Simulation summary

With r2SCAN+rVV10, we obtain for P4132 Ta3Al2C(100) on Fm-3m Cu(100) an ideal work of separation (W_sep) of 3.55 J/m², a smallest cross-interface atomic separation of 2.00 Å and a work function of Ta3Al2C minus that of Cu of -0.562 eV.
Calculations on rhombohedral Bi2Te3(0001) grown on orthorhombic MgB4(100) with r2SCAN+rVV10 yield an ideal work of separation (W_sep) of 0.405 J/m² and a smallest cross-interface atomic separation of 2.90 Å.